Relaxed structures from a DFT study of C on As's site next to Si on Al's site in AlAs (F-43m)

They can include metastable forms and reference structures, such as a clean host or a free molecule. Learned potentials proposed many of the starting structures, and made any amorphous part.

A periodic cell (Al127As127CSi), relaxed in HSE06:
256
Lattice="-11.3653 11.3653 11.3653 11.3653 -11.3653 11.3653 11.3653 11.3653 -11.3653" pbc="T T T"
Al 11.363 8.522 -8.503
Al 8.572 11.36 -8.479
As 7.126 7.109 -7.086
As 7.113 12.781 -7.098
As 12.806 7.183 -7.035
As 10.024 9.965 -7.035
Al 5.69 5.689 -5.681
Al 11.395 5.715 -5.69
Al 8.556 8.554 -5.69
Al 5.684 11.366 -5.683
Al 13.932 8.732 -5.409
Al 11.573 11.091 -5.409
As 7.151 4.31 -4.255
As 12.788 4.27 -4.265
As 4.26 7.104 -4.262
As 7.111 9.947 -4.265
As 4.262 12.787 -4.263
As 10.072 7.231 -4.225
C 12.7 9.859 -4.177
Si 11.603 8.762 -3.08
Al 14.213 5.715 -2.872
Al 5.681 8.533 -2.85
Al 8.556 11.372 -2.872
Al 5.709 2.868 -2.84
Al 17.04 2.855 -2.843
Al 2.84 5.682 -2.838
Al 8.587 5.746 -2.831
Al 2.838 11.37 -2.839
Al 5.696 14.199 -2.843
Al 2.846 17.045 -2.84
As 12.749 7.231 -1.549
As 10.072 9.908 -1.549
As 1.422 1.421 -1.419
As 7.104 1.423 -1.416
As 12.785 1.419 -1.421
As 18.465 1.43 -1.418
As 4.264 4.263 -1.416
As 9.955 4.269 -1.431
As 15.609 4.285 -1.426
As 1.416 7.091 -1.408
As 7.11 7.114 -1.432
As 4.26 9.944 -1.421
As 1.422 12.796 -1.412
As 7.126 12.768 -1.426
As 4.271 15.624 -1.418
As 1.422 18.468 -1.421
Al 11.354 5.747 -0.064
Al 8.587 8.513 -0.064
Al 0.006 -0.007 0.007
Al 5.676 0.001 0.012
Al 11.361 -0.001 0.001
Al 17.063 0.001 0.015
Al 2.842 2.835 0.012
Al 8.525 2.847 -0.002
Al 14.204 2.849 -0.007
Al 0.002 5.659 0.023
Al 5.688 5.684 -0.002
Al 2.84 8.52 0.001
Al -0.002 11.37 0.003
Al 5.69 11.363 -0.007
Al 2.842 14.222 0.015
Al -0.001 17.049 0.003
As 1.421 -1.42 1.435
As 12.786 -1.421 1.42
As 18.497 -1.415 1.448
As -1.412 1.414 1.432
As 4.252 1.411 1.437
As 9.94 1.423 1.42
As 15.627 1.427 1.419
As 7.103 4.262 1.42
As 12.779 4.31 1.372
As -1.423 7.1 1.422
As 4.264 7.099 1.42
As 9.955 7.114 1.413
As 15.609 7.109 1.398
As 1.42 9.945 1.42
As 7.151 9.938 1.372
As -1.424 12.795 1.424
As 4.268 12.786 1.419
As 9.95 12.768 1.398
As 1.426 15.656 1.448
As -1.417 18.472 1.425
As 7.063 -1.427 1.46
As 1.414 4.222 1.46
Al 11.362 -2.842 2.841
Al 17.061 -2.84 2.849
Al 8.511 0.001 2.847
Al 14.206 0.004 2.838
Al 5.678 2.837 2.845
Al 17.055 2.838 2.844
Al 11.363 2.868 2.815
Al -2.836 5.673 2.845
Al 2.842 5.67 2.847
Al 8.525 5.684 2.835
Al 14.204 5.689 2.833
Al -0.001 8.522 2.841
Al 5.709 8.522 2.815
Al 11.374 8.533 2.842
Al 2.845 11.365 2.838
Al 8.53 11.363 2.833
Al 0.001 14.22 2.849
Al 5.679 14.214 2.844
Al -2.838 17.051 2.84
Al 5.613 -2.829 2.91
Al 2.836 -0.005 2.883
Al 0.012 2.772 2.91
Al 2.836 17.096 2.886
As 12.782 1.438 4.244
As 4.279 9.941 4.244
As 7.092 -4.253 4.268
As 9.942 -1.419 4.261
As 15.627 -1.42 4.26
As 7.086 1.411 4.271
As 4.252 4.245 4.271
As -1.412 4.251 4.268
As 9.94 4.263 4.259
As 15.627 4.263 4.255
As 1.422 7.101 4.261
As 7.104 7.099 4.259
As 12.785 7.104 4.263
As -1.431 9.946 4.252
As 9.945 9.944 4.263
As -4.261 12.793 4.261
As 1.421 12.786 4.26
As 7.104 12.786 4.255
As -1.416 15.65 4.279
As 4.256 15.638 4.267
As 4.153 -1.447 4.371
As 1.394 1.312 4.371
Al 5.637 -5.634 5.688
Al 8.516 -2.835 5.689
Al 14.203 -2.844 5.677
Al 5.64 -0.005 5.687
Al 11.364 0.008 5.674
Al -2.793 2.796 5.687
Al 2.836 2.799 5.687
Al 8.511 2.835 5.681
Al 14.206 2.844 5.678
Al -5.668 5.667 5.682
Al 0.006 5.675 5.689
Al 5.676 5.67 5.681
Al 11.361 5.682 5.683
Al -2.845 8.522 5.678
Al 2.849 8.523 5.674
Al 8.523 8.52 5.683
Al -5.68 11.369 5.682
Al -0.003 11.362 5.677
Al 5.685 11.365 5.678
Al -2.835 14.215 5.684
Al 2.841 14.208 5.682
As 7.076 -7.075 7.097
As 12.785 -7.103 7.103
As 9.944 -4.263 7.101
As 4.193 -4.182 7.082
As 7.088 -1.42 7.103
As 12.783 -1.419 7.101
As 4.153 1.312 7.129
As -1.341 1.352 7.082
As 9.942 1.421 7.102
As -4.234 4.235 7.097
As 1.421 4.247 7.103
As 7.063 4.222 7.109
As 12.786 4.262 7.103
As -7.094 7.094 7.101
As -1.422 7.103 7.101
As 4.262 7.101 7.102
As 9.932 7.091 7.107
As -4.262 9.944 7.103
As 1.422 9.942 7.101
As 7.103 9.945 7.103
As -7.086 12.803 7.106
As -1.421 12.785 7.103
As 4.263 12.786 7.102
Al 2.567 -0.274 8.315
Al 11.364 -8.524 8.526
Al 8.52 -5.681 8.524
Al 5.661 -2.843 8.526
Al 11.365 -2.846 8.528
Al 8.516 -0.007 8.517
Al -0.003 2.82 8.526
Al 5.613 2.772 8.512
Al 11.363 2.841 8.524
Al -2.84 5.679 8.524
Al 2.834 5.675 8.517
Al 8.5 5.659 8.521
Al -5.683 8.523 8.526
Al -0.005 8.524 8.528
Al 5.682 8.522 8.524
Al 11.36 8.519 8.524
Al -8.516 11.374 8.525
Al -2.843 11.364 8.527
Al 2.846 11.362 8.526
Al 8.521 11.37 8.525
Al 0.008 14.206 8.515
As 9.943 -7.105 9.948
As 7.098 -4.258 9.94
As 4.193 -1.4 9.864
As 9.944 -1.419 9.945
As 1.441 1.352 9.864
As 7.092 1.414 9.935
As -1.417 4.257 9.94
As 4.255 4.251 9.935
As 9.941 4.26 9.946
As -4.264 7.102 9.948
As 1.422 7.103 9.945
As 7.101 7.1 9.946
As -7.103 9.946 9.946
As 9.943 9.946 9.945
As -1.434 9.94 9.957
As 4.272 9.946 9.954
Al 2.848 -2.811 11.332
Al 0.03 0.007 11.332
Al 5.637 -0.005 11.316
Al 2.836 2.796 11.316
Al 8.529 -8.528 11.375
Al 5.683 -5.679 11.362
Al 8.52 -2.842 11.363
Al -2.838 2.842 11.362
Al 8.514 2.837 11.359
Al -5.687 5.688 11.375
Al -0.001 5.679 11.363
Al 5.678 5.673 11.359
Al -8.531 8.531 11.372
Al -2.865 8.526 11.388
Al 2.846 8.522 11.368
Al 8.525 8.523 11.368
As 7.102 -7.103 12.785
As 1.423 -1.418 12.778
As 7.076 -1.415 12.757
As 4.256 1.415 12.775
As 1.426 4.235 12.757
As -4.262 4.261 12.785
As 7.103 4.262 12.786
As -7.11 7.113 12.797
As -1.425 7.102 12.787
As 4.27 7.101 12.789
Al 5.674 -2.84 14.193
Al 2.841 0 14.205
Al 8.508 0.001 14.191
Al 0.001 2.833 14.193
Al 5.679 2.838 14.199
Al -2.851 5.688 14.21
Al 2.842 5.667 14.191
As 7.099 -4.265 15.618
As 4.263 -1.42 15.627
As 1.421 1.422 15.627
As -1.424 4.258 15.618
As 4.268 4.263 15.626
As 1.422 7.094 15.617
Al 2.845 2.844 17.048
Al -2.857 2.856 17.047
Al -0.002 5.68 17.043
Al 2.846 -2.844 17.051
Al -0.003 0.005 17.051
As 1.422 -1.419 18.47
As -1.431 1.431 18.467

A periodic cell (Al127As127CSi), relaxed in DD-r2SCAN (12.1% exact exchange):
256
Lattice="-11.3351 11.3351 11.3351 11.3351 -11.3351 11.3351 11.3351 11.3351 -11.3351" pbc="T T T"
Al 11.333 8.5 -8.481
Al 8.549 11.33 -8.457
As 7.106 7.09 -7.067
As 7.095 12.747 -7.079
As 12.771 7.162 -7.018
As 9.996 9.938 -7.018
Al 5.676 5.675 -5.666
Al 11.365 5.699 -5.674
Al 8.533 8.531 -5.674
Al 5.669 11.336 -5.668
Al 13.9 8.707 -5.399
Al 11.54 11.067 -5.399
As 12.754 4.258 -4.253
As 4.249 7.085 -4.251
As 7.092 9.921 -4.253
As 4.251 12.754 -4.252
As 7.131 4.298 -4.244
As 10.043 7.21 -4.214
C 12.669 9.836 -4.168
Si 11.574 8.74 -3.072
Al 14.175 5.699 -2.864
Al 8.533 11.342 -2.864
Al 16.995 2.847 -2.835
Al 5.693 2.86 -2.832
Al 2.833 5.667 -2.83
Al 8.563 5.73 -2.823
Al 5.666 8.51 -2.842
Al 2.831 11.34 -2.832
Al 5.681 14.162 -2.835
Al 2.838 17 -2.832
As 12.715 7.21 -1.542
As 10.043 9.882 -1.542
As 1.418 1.418 -1.415
As 7.085 1.42 -1.413
As 12.752 1.416 -1.417
As 18.416 1.426 -1.414
As 4.253 4.252 -1.413
As 9.928 4.258 -1.427
As 15.568 4.273 -1.422
As 1.413 7.073 -1.405
As 7.092 7.095 -1.427
As 4.249 9.919 -1.417
As 7.106 12.735 -1.422
As 1.419 12.762 -1.408
As 4.259 15.583 -1.414
As 1.419 18.419 -1.417
Al 11.324 5.73 -0.062
Al 8.563 8.491 -0.062
Al 0.006 -0.006 0.006
Al 5.662 0.001 0.012
Al 11.331 -0.001 0.001
Al 17.017 0.001 0.015
Al 2.835 2.828 0.012
Al 8.503 2.84 -0.002
Al 14.167 2.842 -0.007
Al 0.002 5.645 0.022
Al 5.673 5.67 -0.002
Al 2.833 8.498 0.001
Al -0.002 11.34 0.003
Al 5.676 11.334 -0.007
Al 2.835 14.184 0.015
Al -0.001 17.005 0.003
As 1.417 -1.416 1.43
As 12.752 -1.417 1.417
As 18.447 -1.411 1.443
As -1.408 1.411 1.428
As 4.241 1.408 1.433
As 9.914 1.42 1.416
As 15.586 1.424 1.415
As 7.084 4.251 1.417
As 12.745 4.298 1.37
As -1.418 7.081 1.419
As 4.253 7.081 1.416
As 9.928 7.095 1.409
As 15.568 7.09 1.395
As 1.417 9.919 1.417
As 7.131 9.912 1.37
As 9.924 12.735 1.395
As -1.42 12.761 1.42
As 4.257 12.753 1.415
As 1.423 15.614 1.443
As -1.413 18.424 1.421
As 7.046 -1.423 1.455
As 1.411 4.213 1.455
Al 11.333 -2.834 2.834
Al 17.016 -2.832 2.841
Al 8.489 0.001 2.839
Al 14.169 0.005 2.83
Al 5.663 2.83 2.838
Al 17.01 2.832 2.836
Al 11.333 2.86 2.808
Al -2.828 5.659 2.838
Al 2.835 5.656 2.839
Al 8.503 5.67 2.828
Al 14.167 5.675 2.825
Al -0.001 8.5 2.834
Al 5.693 8.5 2.808
Al 11.343 8.51 2.835
Al 2.838 11.335 2.83
Al 8.508 11.334 2.826
Al 0.001 14.183 2.841
Al 5.665 14.177 2.836
Al -2.831 17.006 2.832
Al 5.601 -2.821 2.9
Al 2.829 -0.005 2.875
Al 0.012 2.767 2.9
Al 2.828 17.051 2.878
As 15.586 -1.416 4.249
As 12.749 1.434 4.234
As 9.914 4.252 4.248
As 15.586 4.253 4.244
As 7.085 7.081 4.248
As -1.426 9.92 4.241
As 4.267 9.915 4.234
As 1.417 12.753 4.249
As 7.086 12.753 4.244
As 7.073 -4.241 4.257
As 9.916 -1.415 4.25
As 7.068 1.408 4.26
As -1.408 4.24 4.257
As 4.241 4.235 4.26
As 1.418 7.083 4.25
As 12.752 7.085 4.252
As 9.919 9.919 4.252
As -4.249 12.759 4.25
As -1.412 15.608 4.268
As 4.245 15.597 4.256
As 4.145 -1.441 4.356
As 1.392 1.312 4.356
Al 5.623 -5.619 5.673
Al 8.495 -2.827 5.674
Al 14.166 -2.835 5.662
Al 5.626 -0.005 5.673
Al 11.334 0.009 5.659
Al -2.786 2.79 5.673
Al 2.828 2.793 5.673
Al 8.489 2.828 5.667
Al 14.169 2.837 5.663
Al -5.653 5.653 5.666
Al 0.006 5.661 5.674
Al 5.662 5.656 5.667
Al 11.331 5.667 5.668
Al -2.837 8.5 5.663
Al 2.842 8.501 5.659
Al 8.5 8.498 5.668
Al -5.664 11.34 5.668
Al -0.002 11.333 5.662
Al 5.671 11.335 5.663
Al -2.827 14.177 5.669
Al 2.834 14.171 5.667
As 7.058 -7.056 7.078
As 12.752 -7.084 7.084
As 9.918 -4.251 7.082
As 4.184 -4.173 7.065
As 7.071 -1.416 7.084
As 12.75 -1.414 7.082
As 4.145 1.312 7.109
As -1.339 1.35 7.065
As 9.916 1.418 7.083
As -4.223 4.225 7.078
As 1.417 4.237 7.084
As 7.046 4.213 7.09
As 12.752 4.251 7.084
As -7.075 7.076 7.083
As -1.418 7.085 7.082
As 4.251 7.083 7.083
As 9.906 7.073 7.088
As -4.251 9.919 7.084
As 1.419 9.917 7.082
As 7.085 9.919 7.084
As -7.068 12.769 7.087
As -1.417 12.751 7.084
As 4.252 12.753 7.084
Al 2.565 -0.268 8.296
Al 11.334 -8.501 8.503
Al 8.498 -5.665 8.502
Al 5.647 -2.835 8.503
Al 11.335 -2.837 8.505
Al 8.495 -0.006 8.495
Al -0.002 2.814 8.503
Al 5.601 2.767 8.489
Al 11.333 2.834 8.502
Al 8.479 5.645 8.499
Al -2.832 5.665 8.502
Al 2.827 5.661 8.495
Al -5.668 8.501 8.503
Al -0.004 8.502 8.505
Al 5.667 8.5 8.502
Al 11.331 8.498 8.501
Al -8.493 11.344 8.502
Al -2.835 11.335 8.505
Al 2.839 11.333 8.503
Al 8.498 11.34 8.503
Al 0.008 14.168 8.493
As 4.184 -1.397 9.84
As 1.436 1.35 9.84
As 9.917 -7.086 9.922
As 7.08 -4.246 9.914
As 9.918 -1.415 9.919
As 7.073 1.411 9.909
As -1.413 4.247 9.914
As 4.244 4.24 9.909
As 9.915 4.249 9.92
As -4.253 7.083 9.922
As 1.419 7.085 9.919
As 7.082 7.081 9.92
As -7.084 9.92 9.92
As -1.429 9.915 9.93
As 4.26 9.92 9.927
As 9.917 9.921 9.918
Al 8.507 -8.505 11.344
Al 5.669 -5.664 11.332
Al 2.84 -2.804 11.303
Al 8.498 -2.834 11.333
Al 0.03 0.007 11.303
Al 5.623 -0.005 11.287
Al -2.831 2.835 11.332
Al 2.828 2.79 11.287
Al 8.492 2.83 11.329
Al -5.672 5.674 11.344
Al -0.001 5.665 11.333
Al 5.663 5.659 11.329
Al -8.508 8.508 11.342
Al 2.838 8.5 11.338
Al 8.503 8.501 11.338
Al -2.857 8.504 11.358
As 1.419 -1.414 12.745
As 7.058 -1.411 12.724
As 4.245 1.412 12.741
As 1.423 4.225 12.724
As 7.084 -7.084 12.752
As -4.251 4.251 12.752
As 7.085 4.251 12.752
As -7.091 7.094 12.763
As -1.42 7.083 12.754
As 4.259 7.082 12.755
Al 5.66 -2.832 14.155
Al 2.834 0.001 14.167
Al 8.486 0.001 14.154
Al 0.001 2.827 14.155
Al 5.665 2.832 14.161
Al -2.843 5.674 14.173
Al 2.835 5.653 14.154
As 7.081 -4.253 15.577
As 4.252 -1.416 15.585
As 1.417 1.419 15.585
As -1.42 4.248 15.577
As 4.257 4.253 15.585
As 1.418 7.076 15.576
Al 2.839 -2.835 17.005
Al -0.002 0.005 17.005
Al -2.849 2.849 17.002
Al 2.838 2.837 17.003
Al -0.002 5.665 16.998
As 1.419 -1.414 18.421
As -1.426 1.427 18.418

A periodic cell (Al127As127CSi), relaxed in r2SCAN:
256
Lattice="-11.3575 11.3575 11.3575 11.3575 -11.3575 11.3575 11.3575 11.3575 -11.3575" pbc="T T T"
Al 11.355 8.517 -8.498
Al 8.566 11.353 -8.474
As 7.12 7.104 -7.082
As 7.109 12.773 -7.094
As 12.797 7.177 -7.032
As 10.016 9.958 -7.032
Al 5.687 5.686 -5.677
Al 11.387 5.71 -5.686
Al 8.549 8.548 -5.686
Al 5.68 11.359 -5.679
Al 13.928 8.724 -5.41
Al 11.563 11.089 -5.41
As 7.145 4.306 -4.253
As 12.779 4.267 -4.262
As 4.258 7.099 -4.259
As 7.105 9.941 -4.262
As 4.259 12.779 -4.26
As 10.062 7.223 -4.224
C 12.696 9.857 -4.178
Si 11.598 8.759 -3.08
Al 14.204 5.71 -2.869
Al 8.549 11.365 -2.869
Al 5.704 2.865 -2.837
Al 17.029 2.853 -2.841
Al 2.838 5.678 -2.836
Al 8.58 5.741 -2.828
Al 5.677 8.527 -2.848
Al 2.836 11.363 -2.837
Al 5.692 14.19 -2.841
Al 2.844 17.034 -2.838
As 12.742 7.223 -1.544
As 10.062 9.903 -1.544
As 1.421 1.421 -1.418
As 7.099 1.423 -1.415
As 12.777 1.419 -1.42
As 18.453 1.429 -1.417
As 4.261 4.26 -1.415
As 9.948 4.266 -1.43
As 15.6 4.281 -1.425
As 1.416 7.087 -1.408
As 7.105 7.109 -1.43
As 4.258 9.938 -1.42
As 1.421 12.788 -1.411
As 7.12 12.761 -1.425
As 4.268 15.614 -1.417
As 1.421 18.455 -1.42
Al 11.346 5.741 -0.062
Al 8.58 8.507 -0.062
Al 0.006 -0.006 0.006
Al 5.673 0.001 0.012
Al 11.354 -0.001 0.001
Al 17.051 0.001 0.015
Al 2.84 2.834 0.012
Al 8.519 2.846 -0.002
Al 14.195 2.848 -0.007
Al 0.002 5.657 0.022
Al 5.685 5.681 -0.002
Al 2.838 8.515 0.001
Al -0.001 11.363 0.003
Al 5.687 11.356 -0.007
Al 2.84 14.212 0.015
Al -0.001 17.038 0.003
As 1.42 -1.419 1.433
As 12.777 -1.419 1.419
As 18.484 -1.413 1.446
As -1.411 1.414 1.43
As 4.25 1.411 1.436
As 9.933 1.423 1.419
As 15.617 1.427 1.418
As 7.098 4.259 1.42
As 12.771 4.306 1.373
As -1.421 7.095 1.421
As 4.261 7.095 1.419
As 9.948 7.109 1.413
As 15.6 7.104 1.398
As 1.419 9.938 1.419
As 7.145 9.932 1.373
As -1.422 12.786 1.423
As 4.266 12.778 1.418
As 9.943 12.761 1.398
As 1.425 15.645 1.446
As -1.416 18.46 1.424
As 7.06 -1.425 1.458
As 1.413 4.221 1.458
Al 11.355 -2.84 2.839
Al 17.049 -2.838 2.847
Al 8.506 0.001 2.845
Al 14.197 0.005 2.836
Al 5.674 2.836 2.843
Al 17.044 2.837 2.842
Al 11.355 2.865 2.814
Al -2.834 5.67 2.843
Al 2.84 5.667 2.845
Al 8.519 5.681 2.833
Al 14.195 5.686 2.831
Al -0.001 8.516 2.839
Al 5.704 8.516 2.814
Al 11.366 8.527 2.84
Al 2.843 11.358 2.836
Al 8.525 11.356 2.831
Al 0.001 14.21 2.847
Al 5.676 14.205 2.842
Al -2.836 17.04 2.838
Al 5.612 -2.827 2.906
Al 2.834 -0.005 2.88
Al 0.012 2.773 2.906
Al 2.834 17.084 2.884
As 12.774 1.437 4.242
As -1.429 9.94 4.249
As 4.276 9.935 4.242
As 7.087 -4.249 4.265
As 9.936 -1.418 4.258
As 15.617 -1.418 4.257
As 7.082 1.411 4.268
As -1.411 4.249 4.266
As 4.25 4.243 4.268
As 9.933 4.26 4.256
As 15.617 4.261 4.252
As 1.421 7.097 4.258
As 7.099 7.095 4.256
As 12.777 7.099 4.26
As 9.938 9.938 4.26
As -4.258 12.784 4.258
As 1.42 12.778 4.257
As 7.1 12.778 4.252
As -1.414 15.639 4.276
As 4.254 15.627 4.264
As 4.153 -1.444 4.365
As 1.395 1.314 4.365
Al 5.634 -5.63 5.684
Al 8.512 -2.832 5.685
Al 14.194 -2.841 5.674
Al 5.638 -0.005 5.684
Al 11.357 0.009 5.67
Al -2.792 2.795 5.684
Al 2.834 2.799 5.684
Al 8.506 2.834 5.678
Al 14.197 2.843 5.675
Al -5.664 5.664 5.678
Al 0.006 5.673 5.685
Al 5.673 5.667 5.678
Al 11.354 5.678 5.68
Al -2.842 8.517 5.674
Al 2.847 8.518 5.67
Al 8.517 8.515 5.68
Al -5.676 11.362 5.679
Al -0.002 11.355 5.674
Al 5.682 11.358 5.674
Al -2.833 14.205 5.68
Al 2.84 14.199 5.678
As 7.072 -7.07 7.092
As 12.777 -7.098 7.098
As 9.938 -4.259 7.096
As 4.192 -4.181 7.079
As 7.085 -1.419 7.098
As 12.775 -1.417 7.096
As 4.153 1.314 7.123
As -1.342 1.353 7.079
As 9.936 1.421 7.097
As -4.231 4.233 7.092
As 1.42 4.246 7.098
As 7.06 4.221 7.104
As 12.777 4.26 7.098
As -7.089 7.09 7.097
As -1.421 7.099 7.096
As 4.259 7.097 7.097
As 9.926 7.087 7.102
As -4.259 9.938 7.098
As 1.422 9.936 7.096
As 7.099 9.938 7.098
As -7.082 12.794 7.101
As -1.419 12.776 7.098
As 4.26 12.778 7.098
Al 2.571 -0.268 8.312
Al 11.357 -8.518 8.52
Al 8.515 -5.677 8.518
Al 5.658 -2.841 8.52
Al 11.357 -2.843 8.522
Al 8.511 -0.006 8.512
Al -0.002 2.819 8.52
Al 5.612 2.773 8.506
Al 11.355 2.84 8.519
Al -2.838 5.676 8.518
Al 2.833 5.673 8.512
Al 8.495 5.657 8.516
Al -5.679 8.518 8.52
Al -0.004 8.518 8.522
Al 5.679 8.516 8.519
Al 11.353 8.514 8.518
Al -8.51 11.366 8.519
Al -2.84 11.357 8.522
Al 2.844 11.355 8.52
Al 8.515 11.363 8.519
Al 0.008 14.196 8.509
As 9.936 -7.1 9.941
As 7.094 -4.255 9.934
As 4.192 -1.4 9.86
As 9.938 -1.417 9.939
As 1.439 1.353 9.86
As 7.087 1.414 9.928
As 4.252 4.249 9.928
As -1.416 4.255 9.934
As 9.934 4.258 9.939
As -4.261 7.097 9.941
As 1.421 7.099 9.939
As 7.096 7.095 9.939
As -7.098 9.94 9.939
As -1.432 9.934 9.95
As 4.269 9.94 9.947
As 9.937 9.94 9.938
Al 2.846 -2.809 11.326
Al 0.03 0.007 11.326
Al 5.634 -0.005 11.31
Al 2.834 2.795 11.31
Al 8.524 -8.522 11.367
Al 5.68 -5.675 11.354
Al 8.515 -2.839 11.356
Al -2.836 2.841 11.354
Al 8.509 2.836 11.352
Al -5.683 5.685 11.367
Al -0.001 5.676 11.356
Al 5.675 5.67 11.352
Al -8.525 8.525 11.364
Al -2.862 8.521 11.38
Al 2.844 8.517 11.36
Al 8.52 8.518 11.36
As 7.072 -1.413 12.749
As 1.425 4.233 12.749
As 7.098 -7.098 12.777
As 1.422 -1.417 12.77
As 4.254 1.415 12.767
As -4.259 4.259 12.777
As 7.099 4.26 12.777
As -7.105 7.108 12.788
As -1.423 7.097 12.779
As 4.268 7.096 12.78
Al 5.671 -2.838 14.184
Al 2.84 0.001 14.195
Al 8.503 0.001 14.182
Al 0.001 2.832 14.184
Al 5.676 2.837 14.189
Al -2.849 5.685 14.201
Al 2.84 5.664 14.182
As 7.095 -4.261 15.608
As 4.261 -1.418 15.616
As 1.42 1.422 15.616
As -1.422 4.256 15.608
As 4.266 4.261 15.616
As 1.421 7.09 15.607
Al 2.844 -2.841 17.039
Al -0.002 0.005 17.039
Al 2.843 2.843 17.036
Al -2.854 2.855 17.035
Al -0.001 5.676 17.031
As 1.422 -1.417 18.458
As -1.429 1.43 18.454
